HSE06 with r2SCAN's spin-orbit shift predicts that CF/W₀.₇₅Mo₀.₂₅Se₂ bilayer has a calculated lower sheet's gap of 1.74 eV and a calculated upper sheet's gap of 4.91 eV.

r2SCAN with HSE06 band edges predicts that Sn3Mo on amorphous ZrO2 (remark: a learned potential made the glass; doubtful) has a hole barrier of 3.61 eV.

r2SCAN+rVV10 with HSE06 band edges gives F-43m BP(110) on R3m RbIO3(11-20), fit 2 a valence offset (film less substrate) of 1.56 eV and a conduction offset (film less substrate) of -0.0771 eV.

r2SCAN+rVV10 with HSE06 band edges gives a tetragonal Hf₅Te₄ (100)/orthorhombic Au₂O₃ (010) stack (remark: this method failed a lab check: a barrier's change between two metals on one substrate) an electron barrier of 0.740 eV and a hole barrier of 1.76 eV.

r2SCAN+rVV10 gives trigonal La₂O₂S (01-11) with a trigonal BaMg₂Sb₂ (10-11) overlayer a work of separation of 0.707 J/m², a shortest distance across of 1.97 Å and an interface dipole of 0.488 eV.

r2SCAN with HSE06 band edges gives Au/Ga₂AsSb (110) (remark: this method failed a lab check: a barrier's change between two contacts on one III–V crystal; this method failed a lab check: a barrier's change between two nitrides or other such compounds on Si or Ge) an electron barrier of 0.262 eV and a hole barrier of 0.149 eV.

r2SCAN+rVV10 gives cubic MnSe (100) with a full-Heusler Co₂MnGe (100) overlayer a shortest distance across of 2.53 Å and an interface dipole of 0.952 eV.

r2SCAN+rVV10 gives α-CaF₂ (111) with a rhombohedral NaLuS₂ (0001) overlayer a work of separation of 0.455 J/m², a shortest distance across of 2.39 Å and an interface dipole of -1.05 eV.

HSE06 + spin-orbit coupling predicts that In0.1875Al0.625Ga0.1875As0.25Sb0.75/In0.0625Ga0.9375Sb on Al0.8125Ga0.1875Sb(001) has an electron barrier from the first layer into the second of -0.379 eV, a hole barrier from the first layer into the second of -0.370 eV, a calculated first layer's gap of 1.19 eV and a calculated second layer's gap of 0.442 eV.

r2SCAN+rVV10 predicts that orthorhombic Nb₂B₃ (010) with a tetragonal TaO₂ (100) overlayer has a work of separation of 2.40 J/m², a shortest distance across of 2.02 Å and a contact potential of 0.431 eV.

r2SCAN+rVV10 with HSE06 band edges predicts that the orthorhombic YAlO₃ (001)/orthorhombic Ca₂Si (011) heterointerface, coincidence cell 2 has a valence offset (film less substrate) of -4.95 eV and a conduction offset (film less substrate) of 1.73 eV.

r2SCAN+rVV10 gives rhombohedral Ge₄As₂Te₇ (0001) with a cubic TbHg (110) overlayer (remark: this method failed a lab check: work of separation) a work of separation of 1.31 J/m².

r2SCAN+rVV10 predicts that bilayer AlSiSe₃ (remark: this method failed a lab check: work of separation) has a work of separation of 0.246 J/m².

HSE06 + spin-orbit coupling predicts that In0.0625Al0.5Ga0.4375As/AlAs on GaAs(110) has an electron barrier from the first layer into the second of -0.232 eV, a hole barrier from the first layer into the second of 0.327 eV, a calculated first layer's gap of 1.87 eV and a calculated second layer's gap of 1.97 eV.

r2SCAN+rVV10 with HSE06 band edges predicts that P63/mmc InGaO3(10-10) on Cmcm BaZnOS(110) has a valence offset (film less substrate) of -1.52 eV and a conduction offset (film less substrate) of -1.61 eV.

r2SCAN+rVV10 with HSE06 band edges gives the proustite Ag₃AsS₃ (11-20)/trigonal CaMg₂As₂ (10-11) heterointerface a valence offset (film less substrate) of -0.0657 eV and a conduction offset (film less substrate) of -0.132 eV.

r2SCAN+rVV10 gives cubic TiN (100) with a cubic RhSi (100) overlayer, coincidence cell 2 a work of separation of 1.64 J/m², a shortest distance across of 1.92 Å and a contact potential of 1.81 eV.

r2SCAN+rVV10 gives cubic CoSi (111) with a hexagonal Mg (0001) overlayer a work of separation of 2.55 J/m², a shortest distance across of 2.52 Å and a contact potential of -1.24 eV.

r2SCAN+rVV10 gives hexagonal AgCoO₂ (0001) with a trigonal SrMg₂Bi₂ (0001) overlayer a work of separation of 2.66 J/m², a shortest distance across of 1.98 Å and an interface dipole of 0.138 eV.

DFT-r2SCAN gives Sb/ZnS (110) an interface energy of 0.649 J/m².

r2SCAN+rVV10 predicts that orthorhombic LuCoC₂ (space group Amm2) has a shear modulus of 111 GPa and a Young's modulus of 280 GPa.

DFT-r2SCAN predicts that the Fe₃Ca/a-HfO₂ interface (remark: a learned potential made the glass) has a work function of the parted electrode of 2.86 eV and a unrelaxed work of separation of 2.60 J/m².

r2SCAN+rVV10 predicts that R-3m RbYS2(11-20) on P63mc CdSe(11-20) has a work of separation of 0.630 J/m², a shortest distance across of 2.54 Å and an interface dipole of -1.33 eV.

r2SCAN+rVV10 predicts that Ga(010) on N-ended TaN(0001) (tungsten carbide structure) has a work of separation of 2.85 J/m², a contact angle of 0 degrees and a spacing of 1.48 Å.

r2SCAN+rVV10 with HSE06 band edges predicts that a fcc Cu (100)/tetragonal AgTcO₄ (001) stack (remark: this method failed a lab check: a barrier's change between two metals on one substrate) has an electron barrier of 0.194 eV and a hole barrier of 2.32 eV.

r2SCAN+rVV10 with HSE06 band edges gives P-43m Cu3NbSe4(100) on I41/amd TiO2(112) a valence offset (film less substrate) of 2.67 eV and a conduction offset (film less substrate) of 1.22 eV.

r2SCAN with hybrid band edges gives the a-Nd₀.₈Sc₀.₂O₁.₅/GaN interface (remark: a learned potential made the glass; this method failed a lab check: barrier for electrons; 4f levels left out) an electron barrier of 1.85 eV.

r2SCAN+rVV10 with HSE06 band edges predicts that the tetragonal SnO (001)/monoclinic Lu₂WO₆ (100) heterointerface has a valence offset (film less substrate) of 3.55 eV and a conduction offset (film less substrate) of -0.951 eV.

DFT-r2SCAN predicts that Al3Be on amorphous ZrO2 (remark: a learned potential made the glass) has a work function of the parted electrode of 4.15 eV and a unrelaxed work of separation of 2.37 J/m².

r2SCAN+rVV10 with HSE06 band edges gives an orthorhombic CuTe (001)/tetragonal MgF₂ (110) stack (remark: this method failed a lab check: a barrier's change between two metals on one substrate) an electron barrier of 3.14 eV and a hole barrier of 6.49 eV.

DFT-r2SCAN predicts that tetragonal Fe₃Pd₄ (space group I4/mmm) has a largest atomic moment of 3.30 μB, a magnetisation of 1.30 T, a size of the spin polarisation at Fermi level of 59 % and a lead of parallel spins over the best other order of 9 meV per magnetic atom.

r2SCAN+rVV10 with HSE06 band edges gives a hexagonal Cr₂AlC (0001)/orthorhombic Si₂CN₄ (100) stack (remark: this method failed a lab check: a barrier's change between two metals on one substrate) an electron barrier of 2.92 eV and a hole barrier of 2.85 eV.